The reaction AlMe2(OiPr) → AlMe(OiPr)* + Me* (AlMe2(OiPr) = isopropoxodimethylaluminium) at a full inhibitor layer of aniline (bound by aniline → C6H6N* + ½ H2; 1.9 per nm²), less one molecule per cell, on bare Ru(0001) (1.57 nm² cell) was studied in rev-vdW-DF2//r2SCAN+rVV10 (remark: not checked against measurements), where its ΔE_rxn (separated reactants → adsorbed products) equals -2.22 eV.
the dissociation of adsorbed N(CH3)2 into adsorbed CH3NCH2 and H on Cu(111) was studied in r2SCAN+rVV10//rev-vdW-DF2 (remark: not checked against measurements), where its ΔE of reaction with adsorbates at infinite separation equals 0.20 eV.
The reaction O-H* + Hf(OtBu)4 → O-Hf(OtBu)3* + tBuOH (Hf(OtBu)4 = tetrakis(tert-butoxo)hafnium) at a full inhibitor layer of butylphosphonic acid (bound by BuPO3H2 + OH* → PC4H10O3* + H2O; 3.3 per nm²), less one molecule per cell, on amorphous HfO2 with 6.7×10¹⁴ OH/cm² (supercell area of 1.19 nm²) was studied in r2SCAN+rVV10 (remark: not checked against measurements; a surface atom is drawn up, over an unknown barrier; one patch of a glass that a learned potential made), where its ΔE_rxn (separated reactants → adsorbed products) equals -0.76 eV.
Within optB88-vdW//rev-vdW-DF2, the reaction HCOOH* → HCOO* + H* on Ir(111) (remark: not checked against measurements) is found to have a ΔE of reaction with adsorbates at infinite separation of -0.63 eV.
Within HSE06-D3(BJ)//r2SCAN+rVV10, the reaction Al (adatom) + Ga (top layer) → Al (top layer) + Ga (adatom) (an adatom's exchange into the top layer) on GaAs(110) clean surface (surface supercell of 1.35 nm²) (remark: not checked against measurements) is found to have an energy of the products relative to the reactants of -0.68 eV.
The reaction Si-N + NH3 → Si-NH2 + H-N of one molecule with one Si-N bond in Si2N2O with an amorphous structure (one representative bond, length 1.69 Å, reacting Si center with 1 O and 3 N neighbors, departing N with 3 Si at 90° and 156° relative to the bond) was studied in rev-vdW-DF2 on r2SCAN+rVV10 geometries (remark: the same calculation in r2SCAN+rVV10 missed its lab check on reaction energies; a learned potential made the glass; other bonds change too; the attacked bond doesn't fully break), where its energy of the product minus that of the free molecule plus the empty glass equals 1.44 eV.
Co(CH2CHCH2)(CO)3(ads) → Co(CH2CHCH2)(CO)2(ads) + CO(ads) on mixed-terminated (Co/Si) CoSi(100) was studied in optB88-vdW//rev-vdW-DF2 (remark: this method puts whole depositions too far uphill), where its ΔE of reaction with adsorbates at infinite separation equals -1.92 eV.
The ligand transfer F* + SiCl4 → Cl* + SiFCl3, which hands Cl to the added Al atom (originally bonded to 5 F; already with 2 Cl in place of as many F) on α-AlF3 (01-12) surface with one additional AlF3 unit on it (cell area 1.92 nm²) was studied in rev-vdW-DF2//r2SCAN+rVV10 (remark: not checked against measurements; other bonds change too), where its energy of reaction from the isolated reactants to the adsorbed products, without desorption equals -0.54 eV.
Within RPBE//rev-vdW-DF2, the reaction TiCpCl* → Ti(Cp)* + Cl* on Al-terminated Al3Ti(110) (remark: this method puts whole depositions too far uphill) is found to have a ΔE of reaction with adsorbates at infinite separation of -0.11 eV.
SiCl2CH3* → CH3* + SiCl2* on Ru/Si-terminated RuSi(110) with the CsCl structure was studied in RPBE//rev-vdW-DF2 (remark: not checked against measurements), where its ΔE of reaction with adsorbates at infinite separation equals 0.78 eV.
The reaction BuPO3H2 → O2P(OH)Bu* + H* (by O-H scission, opening one of the surface's Si-O bonds; BuPO3H2 = butylphosphonic acid) on SiOCH, modeled as methylated amorphous SiO2 with 2.8 Si-CH3 and 1.4 OH per nm² (supercell area of 1.45 nm²) was studied in HSE06-D3(BJ)//r2SCAN+rVV10 (remark: not checked against measurements; one patch of a glass that a learned potential made; the slab may have a lower form), where its ΔE_rxn (separated reactants → adsorbed products) equals -0.68 eV.
Within rev-vdW-DF2//r2SCAN+rVV10, the etch step *Al + *NH2 + HF(g) + HF(g) → *Al-F + HF(g) + NH3(g) (HF turning NH2 into NH3, with a second HF as the proton's relay) on AlN(10-10), with one NH2 on each top Al and one H on each top N (0.93 nm² cell) (remark: not checked against measurements) is found to have an energy of the separated products relative to the separated reactants of -1.37 eV, a ΔE_rxn from isolated reactants to adsorbed products (before desorption) of -1.37 eV and a combined desorption energy of the two volatile products of 0.00 eV.
Within r2SCAN+rVV10, the reaction Mo(cht)(CO)2* + H2 → MoH(CO)2(cht·H)* on amorphous Al2O3 with 7.2 OH per nm², carrying the product of Mo(cht)(CO)3 → Mo(cht)(CO)2* + CO (1.11 nm² cell) (remark: not checked against measurements; one patch of a glass that a learned potential made; the slab has a lower form) is found to have a ΔE_rxn (separated reactants → adsorbed products) of 0.62 eV.
The reaction Si-H* + Si3H8 → Si-SiH2(SiH3)* + SiH4 on Si(100)-(2×1) with two H per dimer, one on each dimer atom (supercell area of 1.18 nm²) was studied in rev-vdW-DF2//r2SCAN+rVV10 (remark: not checked against measurements), where its ΔE_rxn (separated reactants → adsorbed products) equals -0.47 eV, its energy of the separated products relative to the separated reactants equals -0.34 eV and its desorption energy of the gaseous by-product equals 0.13 eV.
Within optB88-vdW//rev-vdW-DF2, CH2C(O)CHC(CH2)O* → CH2C(O)CHC(CH)O* + H* on Rh(111) already carrying 3.0 × 10¹⁴ I adatoms/cm² (A = 1.01 nm²) (remark: not checked against measurements) is found to have a ΔE of reaction with adsorbates at infinite separation of 0.47 eV.
Within RPBE//rev-vdW-DF2, the reaction SiBr2N(CH3)2* → N(CH3)2* + SiBr2* on Si-terminated Mo3Si(110) (remark: not checked against measurements) is found to have a ΔE of reaction with adsorbates at infinite separation of 0.21 eV.
The reaction O-[C4H12NSi]* + Hf(NMe2)4 → O-Hf(NMe2)3* + [C4H12NSi]NMe2* (Hf(NMe2)4 = tetrakis(dimethylamido)hafnium) at a full inhibitor layer of bis(dimethylamino)dimethylsilane (bound by SiMe2(NMe2)2 + H* → SiC4H12N* + C2H7N; 2.0 per nm²), less one molecule per cell, on amorphous TiO2 with 4.1 OH per nm² (1.46 nm² cell) was studied in rev-vdW-DF2//r2SCAN+rVV10 (remark: not checked against measurements; one patch of a glass that a learned potential made), where its ΔE_rxn (separated reactants → adsorbed products) equals -1.04 eV.
Within optB88-vdW//rev-vdW-DF2, the surface step SiCl3OC(CH3)(CHC(CH3)(O))* → SiCl2OC(CH3)(CHC(CH3)(O))* + Cl* on the Si-terminated NiSi2(111) surface (remark: not checked against measurements; a lower, chelated state may have been missed) is found to have a ΔE of reaction with adsorbates at infinite separation of -1.00 eV.
the dissociation of adsorbed CH3Cl into adsorbed CH3 and Cl on Mo(110) was studied in RPBE//rev-vdW-DF2 (remark: not checked against measurements), where its ΔE of reaction with adsorbates at infinite separation equals -2.23 eV.
the reaction Co(iPr-amd)2* + O* → Co(iPr-amd)* + CH3CH(CH3)NC(CH3)(O)NCH(CH3)CH3* on Co(0001) (iPr-amd: N,N'-diisopropylacetamidinate) was studied in RPBE//rev-vdW-DF2 (remark: this method puts whole depositions too far uphill), where its ΔE of reaction with adsorbates at infinite separation equals 0.94 eV.
The reaction Si-Si + H2 → Si-H + H-Si of one molecule with one Si-Si bond in non-crystalline SiC hydrogenated to 42 at.% H (cell formula Si40C44H60) (at one 2.4 Å bond picked as typical, with the attacked Si bonded to 3 C and 1 Si, and the leaving Si to 1 H, 1 C and 2 Si at angles of 106°, 107° and 115° to the bond) was studied in rev-vdW-DF2 on r2SCAN+rVV10 geometries (remark: the same calculation in r2SCAN+rVV10 missed its lab check on reaction energies; the glass is a bond-switching model), where its energy of the product minus that of the free molecule plus the empty glass equals 1.01 eV.
Within optB88-vdW//rev-vdW-DF2, the elementary step CH3CHCH* → CH2CHCH* + H* at the Al/Ir-terminated (110) surface of IrAl (remark: not checked against measurements) is found to have a ΔE of reaction with adsorbates at infinite separation of 0.06 eV.
Within r2SCAN on r2SCAN+rVV10 geometries, the reaction Si-CH3 + H2O → Si-OH + CH4 of one molecule with one Si-CH3 bond in Si22C22O33H66 model of organosilicate glass (SiCOH) with a methyl-to-silicon ratio of 1 (at a typical Si–C linkage of 1.84 Å, target Si bonded to 3 O and 1 C, leaving C to 3 H and 1 Si, with Si–C–X angles of 111°, 111° and 111°) (remark: the same calculation in r2SCAN+rVV10 missed its lab check on reaction energies; the glass is a bond-switching model) is found to have an overall reaction energy from the separated molecule and glass to the reacted glass and gaseous by-product (negative if exothermic) of -1.29 eV.
Within rev-vdW-DF2, CH2CHCHNC* → CH2CHCH* + CN* over Ni-terminated δ-Ni2Si (100) (b < a < c) (remark: not checked against measurements) is found to have a ΔE of reaction with adsorbates at infinite separation of -0.03 eV.
The reaction [C4H7O2]* + MoCl5 → Cl* + [C4H7O2]MoCl4 at a full inhibitor layer of butanoic acid (bound by nPrCOOH + NH2* → C4H7O2* + NH3; 4.3 per nm²), less one molecule per cell, on a-Si3N4 with an areal density of 4.3 per nm² for NH2 and 4.3 per nm² for NH (supercell area of 1.16 nm²) was studied in rev-vdW-DF2//r2SCAN+rVV10 (remark: not checked against measurements; its edge-sharing tetrahedra may be unusually reactive; one patch of a glass that a learned potential made; the separated products may be too high; the slab has a lower form), where its energy of the separated products relative to the separated reactants equals 0.09 eV.
SiH4(a) + Cl(a) → SiH3(a) + HCl(a) on tetragonal MoSi2(112) (Si-terminated) was studied in rev-vdW-DF2 (remark: not checked against measurements), where its ΔE of reaction with adsorbates at infinite separation equals 0.67 eV.
adsorbed NH3 + adsorbed O → adsorbed NH2 + adsorbed OH on Al-terminated RuAl(100) was studied in rev-vdW-DF2 (remark: not checked against measurements), where its ΔE of reaction with adsorbates at infinite separation equals -0.45 eV.
H loss from SiH3N(CH3)2* to give SiH2N(CH3)2* and H* on the Si-terminated (210) facet of TiSi (axis convention b < c < a) was studied in r2SCAN+rVV10//rev-vdW-DF2 (remark: not checked against measurements), where its ΔE of reaction with adsorbates at infinite separation equals -0.27 eV.
Within HSE06-D3(BJ)//r2SCAN+rVV10, the etch step (*Ge)(*Si)GeCl2 + Cl2(g) → (*Ge)GeCl3 + *SiCl (Cl2 breaking the Ge-Si back bond; once the site has reacted with 1 Cl2) on Si0.5Ge0.5(100)-(2×1):Cl (one Cl per dimer atom) (at the Ge that starts bonded to Cl at 2.18, Cl at 2.27, Si at 2.44 and Ge at 2.52 Å, whose 2.44 Å bond breaks, 1.22 nm² cell) (remark: not checked against measurements; includes the strain of a crowded layer; one random arrangement of the alloy) is found to have a product energy relative to the separated reactants of -2.37 eV.
Within rev-vdW-DF2, the reaction Ti(CH3CH(CH2)CH3)F3* + H* → TiF3* + CH3CH(CH3)CH3* on Al-terminated γ-TiAl(110) (remark: this method puts whole depositions too far uphill) is found to have a ΔE of reaction with adsorbates at infinite separation of 0.42 eV.
the reaction Ta(NH2)Cl5* → Ta(HCl)(NH)Cl4* on N-terminated ε-TaN(10-11) was studied in rev-vdW-DF2 (remark: this method puts whole depositions too far uphill), where its ΔE of reaction with adsorbates at infinite separation equals 0.48 eV.
Within r2SCAN+rVV10, the reaction [C2H5S]* + Mo(CO)6 → [C2H5S]Mo(CO)5* + CO at a full inhibitor layer of ethanethiol (bound by EtSH → C2H5S* + ½ H2; 6.1 per nm²), less one molecule per cell, on clean W(110) (supercell area of 1.48 nm²) (remark: not checked against measurements; other bonds change too) is found to have a ΔE_rxn (separated reactants → adsorbed products) of -0.19 eV and an energy of the separated products relative to the separated reactants of -0.17 eV.